[r²SCAN+rVV10] t-ZrO2 (101) slab in vacuum (P42/nmc, 5 cation layers), Miller indices referred to a 3.6 × 3.6 × 5.2 Å cell, 1 HCl adsorbed per 45 Å² surface cell on each side (remark: not checked against measurements): mean cation Bader charge Q_B in cation layer 1 from the surface, averaged over the upper and lower faces = 2.66 e, mean cation Bader charge Q_B in cation layer 2 from the surface, averaged over the upper and lower faces = 2.69 e, mean cation Bader charge Q_B in cation layer 3 from the surface, averaged over the upper and lower faces = 2.69 e
[r²SCAN+rVV10] a free-standing (111) film of 5 cation layers cut from monoclinic (P21/c) Hf0.5Zr0.5O2, Hf and Zr in alternate planes, with 1 × (O replaced by 2 Cl) on each face per 49 Å² cell (remark: not checked against measurements): mean cation Bader charge Q_B in cation layer 1 from the surface, averaged over the upper and lower faces = 2.63 e, mean cation Bader charge Q_B in cation layer 2 from the surface, averaged over the upper and lower faces = 2.66 e, mean cation Bader charge Q_B in cation layer 3 from the surface, averaged over the upper and lower faces = 2.66 e
[r²SCAN+rVV10] unsupported (11-20) slab of corundum-type α-Al2O3 (space group R-3c) containing 6 cation layers, Miller indices referred to a 4.8 × 4.8 × 13.0 Å cell, 2 HF adsorbed per 36 Å² surface cell on each side (remark: not checked against measurements): mean cation Bader charge Q_B in cation layer 1 from the surface, averaged over the upper and lower faces = 2.52 e, mean cation Bader charge Q_B in cation layer 2 from the surface, averaged over the upper and lower faces = 2.52 e, mean cation Bader charge Q_B in cation layer 3 from the surface, averaged over the upper and lower faces = 2.52 e
[r²SCAN+rVV10] unsupported 6-cation-layer (010) slab cleaved from ferroelectric o-HfO2 (Pca21), polar axis ∥ c, double-sided H2O adsorption at 2 per 26 Å² per face (remark: not checked against measurements): mean cation Bader charge Q_B in cation layer 1 from the surface, averaged over the upper and lower faces = 2.66 e, mean cation Bader charge Q_B in cation layer 2 from the surface, averaged over the upper and lower faces = 2.66 e, mean cation Bader charge Q_B in cation layer 3 from the surface, averaged over the upper and lower faces = 2.66 e
[r²SCAN+rVV10] a free-standing (11-20) film of 10 cation layers cut from wurtzite (P63mc) AlN, at +2% biaxial strain, bare (remark: not checked against measurements): mean cation Bader charge Q_B in cation layer 1 from the surface, averaged over the upper and lower faces = 2.35 e, mean cation Bader charge Q_B in cation layer 2 from the surface, averaged over the upper and lower faces = 2.41 e, mean cation Bader charge Q_B in cation layer 3 from the surface, averaged over the upper and lower faces = 2.41 e, mean cation Bader charge Q_B in cation layer 4 from the surface, averaged over the upper and lower faces = 2.41 e, mean cation Bader charge Q_B in cation layer 5 from the surface, averaged over the upper and lower faces = 2.41 e
[r²SCAN+rVV10] a free-standing (100) film of 6 cation layers cut from body-centred tetragonal (P42/mnm) GaN, indexed on a 5.5 × 5.5 × 3.2 Å cell, bare (remark: not checked against measurements): mean cation Bader charge Q_B in cation layer 1 from the surface, averaged over the upper and lower faces = 1.60 e, mean cation Bader charge Q_B in cation layer 2 from the surface, averaged over the upper and lower faces = 1.63 e, mean cation Bader charge Q_B in cation layer 3 from the surface, averaged over the upper and lower faces = 1.63 e
[r²SCAN+rVV10] freestanding anatase (I41/amd) TiO2 (112) slab with 6 cation layers, 1 NH3(ads) per side per cell, cell area 29 Å² (remark: not checked against measurements): mean cation Bader charge Q_B in cation layer 1 from the surface, averaged over the upper and lower faces = 2.27 e, mean cation Bader charge Q_B in cation layer 2 from the surface, averaged over the upper and lower faces = 2.35 e, mean cation Bader charge Q_B in cation layer 3 from the surface, averaged over the upper and lower faces = 2.35 e
[r²SCAN+rVV10] a free-standing (110) film of 8 cation layers cut from cubic (fluorite, Fm-3m) CeO2, in-plane lattice relaxed, with areas as cut, bare (remark: not checked against measurements): mean cation Bader charge Q_B in cation layer 1 from the surface, averaged over the upper and lower faces = 2.31 e, mean cation Bader charge Q_B in cation layer 2 from the surface, averaged over the upper and lower faces = 2.38 e, mean cation Bader charge Q_B in cation layer 3 from the surface, averaged over the upper and lower faces = 2.38 e, mean cation Bader charge Q_B in cation layer 4 from the surface, averaged over the upper and lower faces = 2.38 e
[r²SCAN+rVV10] unsupported (11-20) slab of corundum-type α-Ga2O3 (space group R-3c) containing 6 cation layers, Miller indices referred to a 5.0 × 5.0 × 13.4 Å cell, 2 HF adsorbed per 39 Å² surface cell on each side (remark: not checked against measurements): mean cation Bader charge Q_B in cation layer 1 from the surface, averaged over the upper and lower faces = 1.99 e, mean cation Bader charge Q_B in cation layer 2 from the surface, averaged over the upper and lower faces = 1.97 e, mean cation Bader charge Q_B in cation layer 3 from the surface, averaged over the upper and lower faces = 1.98 e